| Crystal | Space group | Case | Method | Remark | Result |
|---|---|---|---|---|---|
| monoclinic ZrO2 | P21/c | Al on Zr's site next to N on O's site, charge +2, on the O site with 3 Zr at 2.05 to 2.16 Å, atom: N with 2 O at 1.42 to 1.46 Å, 1 Al at 1.90 Å and 1 Zr at 2.45 Å, part of the defect | PBEsol ΔSCF on r2SCAN geometries | such values missed their lab check | core-level N 1s binding-energy shift (relative to N on O's site at charge -1) 5.59 eV |
| Si (Fd-3m) with Ga on 1.85% of the Si sites (9.2×10²⁰ cm⁻³) | - | periodic array of neutral dopants, at the undoped r2SCAN lattice, no spin-orbit coupling | LAK on r2SCAN geometries | not checked against measurements | number of free holes per dopant 1 |
| the gas-phase dissociative ionization e⁻ + CoOF2 → CoOF + F⁺ + 2 e⁻ | - | - | PBE0-D3(BJ)//ωB97X-D3(BJ) | not checked against measurements | thermochemical threshold energy at 0 K 20.02 eV |
| 4H-SiC | - | oxygen–nitrogen defect pair (Oᵢ–Nᵢ), 4H polytype, charge 0, spin 1/2, about Cs symmetry, nucleus: N with 1 C at 1.35 Å and 2 Si at 1.72 to 1.83 Å, part of the defect and with the most spin | r2SCAN on HSE06 geometries | this charge is never the stable one | quadrupole coupling eQVzz/h of ¹⁴N -1.06 MHz; net spin on the atom (in its Voronoi cell) 0.340 electrons |
| the gas-phase ion-pair formation e⁻ + Mg(EtCp) → Mg⁺ + EtCp⁻ + e⁻ | - | - | r2SCAN-D4//ωB97X-D3(BJ) | not checked against measurements | thermochemical threshold energy at 0 K 7.80 eV |
| Au | Fm-3m | substitutional Sn on the Au site at the (111) intrinsic stacking fault | r2SCAN (VASP) | - | Bader charge of Sn (on the site nearest the fault plane) 0.9 e; shortest Sn-Au distance (on the site nearest the fault plane) 2.942 Å; displacement of Sn off its site (on the site nearest the fault plane) 0.02 Å; Bader charge of Sn (far from the fault) 0.9 e; shortest Sn-Au distance (far from the fault) 2.937 Å; displacement of Sn off its site (far from the fault) 0.00 Å |
| gas-phase reaction GaH3 + H2O → GaH2(OH) + H2 | - | - | transition-state theory on PBE0-D3(BJ) | not checked against measurements; the barrier from the reactants' complex may be much higher | log10 of the rate per molecule in s⁻¹ under 100 Pa of the co-reactant (200 °C) -0.8; log10 of the rate per molecule in s⁻¹ under 100 Pa of the co-reactant (300 °C) 0.0; log10 of the rate per molecule in s⁻¹ under 100 Pa of the co-reactant (400 °C) 0.6 |
| monolayer MoS2, with one top S in 16 missing | - | etch step NF3(g) → F (on 2 Mo) + NF2 (near the surface, with no covalent bond to it) (NF3 breaking its N-F bond), 1.40 nm² cell | rev-vdW-DF2//r2SCAN+rVV10 | not checked against measurements | adsorption energy before reaction (negative if bound) -0.18 eV |
| H-capped (2×2) InP(001) | - | reaction Si2H6(g) + H* → SiH3* + SiH4(g) (exchange with a surface group; the molecule's Si atom bonds to the surface group's H atom, and the rest of the molecule stays on the surface) at a surface P atom, one H on each dimer, 1.39 nm² cell | transition-state theory on rev-vdW-DF2//r2SCAN+rVV10 | not checked against measurements | log10 of the rate of crossing the barrier in s⁻¹ (from the gas at 1 Torr, per free site, 400 °C) -7.1; log10 of the rate of crossing the barrier in s⁻¹ (from the gas at 1 Torr, per free site, 550 °C) -5.3; log10 of the rate of crossing the barrier in s⁻¹ (from the gas at 1 Torr, per free site, 700 °C) -4.0; log10 of the rate constant of crossing the barrier in s⁻¹ (from the adsorbed state, 400 °C) -0.1; log10 of the rate constant of crossing the barrier in s⁻¹ (from the adsorbed state, 550 °C) 2.1; log10 of the rate constant of crossing the barrier in s⁻¹ (from the adsorbed state, 700 °C) 3.7 |
| (001) face of silicon (2×1 structure, rest of the surface covered with H) | - | band of the rock of SiH2 bonded to C and Ge (mixed with the rock of CH3 bonded to Si; one mode per cell) at the reacting site after the step SiH3CH3(g) → SiH2CH3* + H* (at the two atoms of one dimer (bare Ge and bare Ge)), 2.4 nm² cell | PBEsol | not checked against measurements; the product may have lower forms; rough, from few k-points | infrared intensity (per cell, summed over both in-plane directions) 0.0 km/mol |
| dissociative (e,2e) reaction of gas-phase CClI₂ leading to neutral CClI and the I⁺ ion | - | - | ωB97M-V//ωB97X-D3(BJ) | not checked against measurements | thermochemical threshold energy at 0 K 12.03 eV |
| non-crystalline Si₃N₄ with 4.3 surface NH₂ and 4.3 surface NH per square nanometer | - | tetrakis(ethylmethylamido)hafnium adsorbed on a full inhibitor layer of acetylacetone (enol) (bound by Hacac + NH2* → C5H7O2* + NH3; 3.4 per nm²), 1.16 nm² cell | ωB97M-V//r2SCAN+rVV10 | not checked against measurements; one patch of a glass that a learned potential made; the slab has a lower form | molecular adsorption energy (negative if bound) -0.96 eV |
| Ru(0001)-(2×2) with 0.25 ML of O in hcp sites | - | surface Ru atom (bonded to 9 Ru, and to S of the adsorbate; 1.2 Å below the adsorbate-free surface's top heavy atom) beside intact adsorbed HexSH, coverage 0.99 per nm² | PBEsol ΔSCF on r2SCAN+rVV10 geometries | its lab check passed, but had no case like this | core-level Ru 3d5/2 binding energy (from the Fermi level, calibrated to one measured line) 279.70 eV; core-level Ru 3d5/2 binding-energy shift (relative to the substrate's own line) -0.29 eV |
| polar orthorhombic (Pca21) Hf0.5Zr0.5O2 with La on 3.12% of the cation sites and Ta on 3.12% of the cation sites | - | stress-free, one quasi-random Hf15Zr15LaTaO64 cell, single domain, axis 1 the long one and 3 along the polarization as counted from fluorite | r2SCAN+rVV10 | - | clamped-ion piezoelectric constant e33 0.64 C/m²; internal-strain part of the piezoelectric constant e33 -2.30 C/m²; clamped-ion elastic constant C33 434 GPa |
| bare Pt(111) vs. a-SiO₂ (4.1 OH/nm²) | - | initial uptake of MoCl5 after the inhibitor (dimethylamino)trimethylsilane (100 Pa; a layer with a one-molecule gap in each cell wherever it stays), precursor at 10 Pa | transition-state theory on r2SCAN+rVV10 (no better than guessing on published processes) | this method missed its lab check on sticking probabilities; first steps on ideal surfaces, not a film's selectivity; one patch of a glass that a learned potential made; the slab has a lower form; this approach missed its lab check on selectivity; uptake on Pt(111) may be too high | log10 of the uptake rate on Pt(111) over that on SiO2 (250 °C) 6.2 |
| the aqueous cleavage of the Si-H bond of SiHF2-H by F⁻ | - | 3 further explicit waters, etchant at 1 mol/L, associative path | DLPNO-CCSD(T)/CBS//B3LYP-D4 plus ωB97M-V/SMD solvation | this method missed its lab check | Gibbs energy barrier at 25 °C (largest rise from the reactants or any minimum reached first) 106.8 kJ/mol; log10 of the Eyring rate per bond in s⁻¹ (25 °C, 1 mol/L of etchant) -5.9 |
| a-InZnO (In:Zn = 1:3) | - | Zn atom (neighbours O at 1.91, 2.00, 2.07 and 2.41 Å; H at 1.65 Å; nearest metal Zn at 2.86 Å; 1.65 Å from the defect) at an O vacancy holding one H (charge -1; as H on metal; the missing O was bonded to 4 Zn; nearest metals Zn at 1.3 Å, Zn at 1.7 Å, Zn at 1.7 Å, Zn at 2.8 Å and In at 3.3 Å) | r2SCAN | not checked against measurements; a learned potential made the glass; it may ionize in a larger cell; metals trap two of the electrons, and in HSE06 such forms are almost never as stable as charge +1; includes a lasting rearrangement of the glass; without the cell's charged background, about 0.2 eV higher per unit of positive charge; with the core hole its sign may differ | initial-state Zn 1s binding-energy shift (relative to its element's mean in the defect-free film) 0.12 eV; initial-state Zn 1s binding-energy shift (relative to the same atom without the defect) 0.49 eV |
| AlN | - | arsenic dopant on a nitrogen site (As_N), charge 0, atom: N with 4 Al at 1.91 to 1.92 Å, 4.9 Å from the defect | r2SCAN ΔSCF | such values missed their lab check | core-level N 1s binding-energy shift (relative to the perfect crystal) 0.21 eV; initial-state part of the N 1s shift (relative to the perfect crystal) 0.31 eV; final-state (screening) part of the N 1s shift (relative to the perfect crystal) -0.10 eV |
| tetragonal (P42/nmc) ZrO2 with Al on 6.25% of the cation sites, Gd on 6.25% of the cation sites and compensating vacancies on 3.12% of the O sites | - | stress-free, one quasi-random Zr28Al2Gd2O62 cell | LDA | the same calculation in r2SCAN+rVV10 missed its lab check; a more distorted form of the stress-free polar phase is lower | energy relative to the polar Pca21 phase -80.5 meV per formula unit |
| InGaZnO₄ | P2/m | vacancy–magnesium defect pair (V_Zn–Mg_Zn), Ga and Zn ordered in rows, charge -1, spin 1/2, about C1 symmetry, nucleus: O with 1 Ga at 1.89 Å and 1 Zn at 1.99 Å, with the most spin | PBEsol on HSE06 geometries | this charge is never the stable one | isotropic ¹⁷O hyperfine coupling a -21.3 MHz; axial ¹⁷O hyperfine coupling b (A∥ = a + 2b) -83.9 MHz; quadrupole coupling eQVzz/h of ¹⁷O -7.47 MHz; net spin on the atom (in its Voronoi cell) 0.571 electrons |
| CF2 adsorbed on α-cristobalite SiO2(101) with 2.4 OSiMe3 and 2.4 OH per nm² | - | coverage 0.61 per nm², reacted: CHF2 (with H from the surface, on C) | r2SCAN+rVV10 | not checked against measurements; one of several forms of this termination; other products may be lower | reactive adsorption energy from the gas (negative if exothermic) -2.87 eV |
| gas-phase dissociative ionization e⁻ + ZnMe(dmae) → Zn(dmae)⁺ + CH3 + 2 e⁻ | - | dmae: 2-dimethylaminoethoxo | B2GP-PLYP-D3(BJ)//ωB97X-D3(BJ) | not checked against measurements | thermochemical threshold energy at 0 K 9.65 eV |
| Ge-substituted Pca2₁ ZrO₂, 6.25% of cation sites | - | clamped to the polar phase's (001) plane at +2% biaxial strain, in its own lowest orientation, one quasi-random Zr30Ge2O64 cell | r2SCAN+rVV10 | not checked against measurements | shortest edge of the pseudocubic cell 4.986 Å; middle edge of the pseudocubic cell 5.143 Å; longest edge of the pseudocubic cell 5.402 Å |
| Ga₂O₃ in the amorphous phase | - | O atom (bonded to 3 Ga; 3.62 Å from the defect) (the lower in shift of 2 such) at an O vacancy holding one H (charge -1; as H on metal; the missing O was bonded to 3 Ga; nearest metals Ga at 1.7 Å, Ga at 1.8 Å, Ga at 2.5 Å, Ga at 3.0 Å and Ga at 3.7 Å) | r2SCAN | not checked against measurements; a learned potential made the glass; metals trap two of the electrons, and in HSE06 such forms are almost never as stable as charge +1; without the cell's charged background, about 0.2 eV higher per unit of positive charge; with the core hole its sign may differ | initial-state O 1s binding-energy shift (relative to its element's mean in the defect-free film) -0.58 eV; initial-state O 1s binding-energy shift (relative to the same atom without the defect) -0.22 eV |